Calculated properties

LiNdSn (P6₃mc, #186) / DFT (r2SCAN) / mean atomic volume: 25 Å³/atom
Y₃PdSn₃ (C2/m, #12) / DFT (r2SCAN) / mean atomic volume: 25 Å³/atom